- Mg3BN3 [P4/mmm], -1% biaxial strain in the (001) plane: TASK lowest photon energy hν with α ≥ 10 μm⁻¹ 4.513 eV, 589 nm reflectivity 12.22 %, RI at 589 nm 2.068, 589 nm extinction coefficient 0.104, RI at 193 nm 2.187, 193 nm extinction coefficient 0.359
- Pb2HgO2Cl2 [C2/m, no. 12], +2.4% biaxial strain in the (010) plane: DFT-LDA lowest photon energy hν with α ≥ 10 μm⁻¹ 3.044 eV, 589 nm reflectivity 20.50 %, RI at 589 nm 2.655, 589 nm extinction coefficient 0.000, RI at 193 nm 2.206, 193 nm extinction coefficient 1.631